Computed values

LiHfIrPb [F4̄3m] by HSE → calculated minimum direct energy gap 1.725 eV